When a (100)-oriented surface of Ta-W compound TaW [Cmmm] (11.3 Å film) is calculated with vdW-DF, the density of states within about 0.2 eV of the Fermi level is 1.119 states/eV per atom.
When a (100)-oriented surface of LaIrGe₃ (lanthanum iridium germanide) [I4mm] (4.5 Å film) is calculated with DFT (PBE), the density of states within about 0.2 eV of the Fermi level is 0.666 states/eV per atom.
When a (001) film of PtAl (about 7 Å thick, with Ge for the outermost Al) is calculated with LDA (VWN), the density of states within about 0.2 eV of the Fermi level is 0.383 states/eV per atom.
When a (101̄0)-oriented surface of Au-Cu-Sn compound AuCuSn₂ [P3̄m1] (3.7 Å film) is calculated with DFT (PBEsol) (remark: doubtful), the density of states within about 0.2 eV of the Fermi level is 0.543 states/eV per atom.